r²SCAN predicts that Ca3Al3SbSi2O14 [P321] (remark: signs depend on the cell's orientation) has a piezoelectric stress coefficient e11 of -0.37 C/m² and a piezoelectric stress coefficient e14 of 0.40 C/m². r²SCAN predicts that ZrNb(PO4)3 [R3c] (remark: signs depend on the cell's orientation) has a piezoelectric stress coefficient e15 of 0.01 C/m², a piezoelectric stress coefficient e22 of 0.06 C/m², a piezoelectric stress coefficient e31 of 0.11 C/m² and a piezoelectric stress coefficient e33 of 0.00 C/m². r2SCAN+rVV10 and r2SCAN predicts that Zn3TeSe2 [Cc] (remark: signs depend on the cell's orientation) has a piezoelectric stress coefficient e11 of 0.00 C/m², a piezoelectric stress coefficient e12 of 0.00 C/m², a piezoelectric stress coefficient e13 of -0.01 C/m², a piezoelectric stress coefficient e15 of 0.00 C/m², a piezoelectric stress coefficient e24 of 0.00 C/m² and a piezoelectric stress coefficient e26 of 0.00 C/m². r²SCAN gives Ba3SrMg2Si4O14 [Cm] (remark: signs depend on the cell's orientation) a piezoelectric stress coefficient e31 of 0.17 C/m², a piezoelectric stress coefficient e32 of -0.12 C/m², a piezoelectric stress coefficient e33 of 0.01 C/m² and a piezoelectric stress coefficient e35 of 0.04 C/m². r²SCAN gives ZnGaON [Pca21] (remark: signs depend on the cell's orientation) a piezoelectric stress coefficient e15 of -0.38 C/m², a piezoelectric stress coefficient e24 of -0.39 C/m², a piezoelectric stress coefficient e31 of -0.58 C/m², a piezoelectric stress coefficient e32 of -0.62 C/m² and a piezoelectric stress coefficient e33 of 0.91 C/m². r²SCAN gives Bi6Cr2O15 [Ccc2] (remark: signs depend on the cell's orientation) a piezoelectric stress coefficient e15 of -0.19 C/m², a piezoelectric stress coefficient e24 of -0.13 C/m², a piezoelectric stress coefficient e31 of -0.44 C/m², a piezoelectric stress coefficient e32 of -0.86 C/m² and a piezoelectric stress coefficient e33 of -1.53 C/m². r²SCAN gives chalcopyrite GaAs0.5P0.5 (remark: signs depend on the cell's orientation) a piezoelectric stress coefficient e14 of 0.19 C/m² and a piezoelectric stress coefficient e36 of 0.19 C/m². r2SCAN and HSE06 predicts that La3CoSiS7 [P63] (remark: signs depend on the cell's orientation) has a piezoelectric stress coefficient e14 of -0.01 C/m², a piezoelectric stress coefficient e15 of -0.17 C/m², a piezoelectric stress coefficient e31 of -0.39 C/m² and a piezoelectric stress coefficient e33 of 0.91 C/m². r²SCAN gives GaAl2P3 [Cc] (remark: signs depend on the cell's orientation) a piezoelectric stress coefficient e11 of -0.03 C/m², a piezoelectric stress coefficient e12 of 0.03 C/m², a piezoelectric stress coefficient e13 of 0.00 C/m², a piezoelectric stress coefficient e15 of -0.03 C/m², a piezoelectric stress coefficient e24 of -0.02 C/m² and a piezoelectric stress coefficient e26 of 0.04 C/m². r²SCAN predicts that CsMoO2(NO3)3 [C2] (remark: signs depend on the cell's orientation) has a piezoelectric stress coefficient e14 of 0.02 C/m², a piezoelectric stress coefficient e16 of 0.02 C/m², a piezoelectric stress coefficient e21 of 0.10 C/m², a piezoelectric stress coefficient e22 of 0.07 C/m², a piezoelectric stress coefficient e23 of 0.07 C/m² and a piezoelectric stress coefficient e25 of -0.01 C/m². r2SCAN+U gives Zn2Mo3O8 [P63mc] (remark: signs depend on the cell's orientation) a piezoelectric stress coefficient e15 of 0.11 C/m², a piezoelectric stress coefficient e31 of 0.23 C/m² and a piezoelectric stress coefficient e33 of 0.13 C/m². r²SCAN predicts that TiSnO4 [Cm] (remark: signs depend on the cell's orientation) has a piezoelectric stress coefficient e31 of 1.01 C/m², a piezoelectric stress coefficient e32 of -0.51 C/m², a piezoelectric stress coefficient e33 of 1.37 C/m² and a piezoelectric stress coefficient e35 of -0.33 C/m².